Computed values

| Crystal | Space group | Case | Method | Remark | Result |
|---|---|---|---|---|---|
| RhPdB | Fdd2, orthorhombic | - | RPBE | - | adsorption energy of atomic hydrogen at the GGA-RPBE level -0.337 eV; ΔE_ads(CO) at the RPBE level -1.38 eV; energy of adsorption of H minus that of CO using the Hammer–Hansen–Nørskov revised PBE (RPBE) functional 1.04 eV |
| Sc8C4N | R-3m, rhombohedral | point defect Ga_i | DFT (r2SCAN) | - | Ga–host binding energy for a single guest atom -1.03 eV; partial atomic volume of a single added Ga atom 18.2 Å3; change in total cell magnetisation on addition of one gallium atom -2.74 μB |
| NdMnO4 | I41/amd | - | DFT (r2SCAN) | 4f moments left out | maximum local magnetic moment 1.43 μB; spontaneous magnetization 0.00 T; energy of the lowest non-ferromagnetic order relative to the ferromagnetic state -8 meV per magnetic atom |
| CeCoIn5 | P4/mmm, tetragonal | - | DFT (r2SCAN) | - | ΔE for the lowest-energy site swap of two unlike atoms 1.76 eV |
| Tm13In2(-211) | P-1, triclinic | - | DFT (r2SCAN) | - | electron work function 3.65 eV |
| Hf2Zr2N3(101) | C2/m, monoclinic | - | DFT (PBEsol) | - | electron work function 3.03 eV |
| Ho3ONSe2 | C2/m, monoclinic | - | DFT (r2SCAN) | 4f moments left out | magnetic moment per atom 0.00 Bohr magnetons per atom |
| Mg8Sc15AlO32 | R-3m | compare: mixture | LDA against the same mixture relaxed again | - | formation energy with respect to competing phases (LDA) 60 meV per atom |